O interstitial near the amorphous Al2O3/amorphous In3GaZn2O8 interface, 2.4 Å into the amorphous In3GaZn2O8 from interface 1, bonded to 2 Ga + 1 O at charge +2, bonded to 2 Ga + 1 Zn at charge -2 by HISS (remark: one site in one model; the defect moves or rebonds away from this site; not converged with the cell's size; its depth differs with its charge; the same calculation in HSE06 missed its lab check) => transition level above valence band of amorphous In3GaZn2O8 (0/-2) 2.12 eV